DFT results

| Compound | Space group | Case | Theory | Remark | Result |
|---|---|---|---|---|---|
| SrZnGa2Sn | Imm2 | (100) surface, 8.9 Å film | PBEsol | doubtful | electronic density of states near the Fermi level (within about 0.2 eV) 0.353 states/eV per atom |
| MnCoGe | Pnma | (010) surface, 5.6 Å film | HSE06 | doubtful | electronic density of states near the Fermi level (within about 0.2 eV) 0.223 states/eV per atom; near-EF spin polarization 18.01 % |
| (001)-oriented SnAuSb surface | No. 198 | 13.3-Å-thick slab | r2SCAN | doubtful | electronic density of states near the Fermi level (within about 0.2 eV) 0.292 states/eV per atom |
| (001)-oriented RhIr2 surface | No. 141 | 11.4-Å-thick slab | LDA | - | electronic density of states near the Fermi level (within about 0.2 eV) 1.141 states/eV per atom |
| ScRhPtIn | I-4m2 | (100) surface, 8.5 Å film | PBEsol | - | electronic density of states near the Fermi level (within about 0.2 eV) 0.441 states/eV per atom |
| YRh2B2C | I4/mmm | (100) surface, 3.7 Å film | HSE06 | - | electronic density of states near the Fermi level (within about 0.2 eV) 0.270 states/eV per atom |
| TmAuSn | F-43m | - | PBEsol | - | electronic density of states near the Fermi level (within about 0.2 eV) 3.284 states/eV per atom; average electron speed at the Fermi level 0.763 10⁵ m/s; near-EF spin polarization -87.74 %; highest spin moment of any atom 1.442 Bohr magnetons |
| (001)-oriented GaPtBa surface | No. 198 | 13.6-Å-thick slab | HISS | - | electronic density of states near the Fermi level (within about 0.2 eV) 0.459 states/eV per atom |
| (110)-oriented PtRhGe surface | No. 216 | 10.1-Å-thick slab | PBEsol | - | electronic density of states near the Fermi level (within about 0.2 eV) 0.471 states/eV per atom |
| InSn2 | - | (001) film, about 7 Å thick, with Sb for the outermost Sn | WC | doubtful | electronic density of states near the Fermi level (within about 0.2 eV) 0.749 states/eV per atom |
| PrKS2 | No. 166 | - | HSE06 | - | electronic density of states near the Fermi level (within about 0.2 eV) 0.636 states/eV per atom; near-EF spin polarization 100 %; highest spin moment of any atom 2.027 Bohr magnetons |
| (11-20)-oriented ZnCu2RuY4 surface | No. 166 | 12.2-Å-thick slab | HSE06 | - | electronic density of states near the Fermi level (within about 0.2 eV) 0.572 states/eV per atom |
| TaPd3 | P63/mmc | (10-11) surface, 13.2 Å film | PBEsol | - | electronic density of states near the Fermi level (within about 0.2 eV) 0.492 states/eV per atom |
| (110)-oriented Al3ZnCo2 surface | No. 123 | 8.1-Å-thick slab | r2SCAN+rVV10 | - | electronic density of states near the Fermi level (within about 0.2 eV) 0.321 states/eV per atom; near-EF spin polarization 27.70 %; highest spin moment of any atom 1.218 Bohr magnetons |
| Zn3AuIr2 | No. 123 | - | LDA | - | electronic density of states near the Fermi level (within about 0.2 eV) 0.303 states/eV per atom |
| PtSr2Ba3 | - | thin (100)-oriented layer, ~9 Å thick, indexed on the ordered crystal's axes | PBEsol | - | electronic density of states near the Fermi level (within about 0.2 eV) 0.951 states/eV per atom |